With revPBE, we obtain for delafossite CuFeO2 (R-3m) (remark: the highest of several in any direction) an ω_LO(Γ) of 587 1/cm.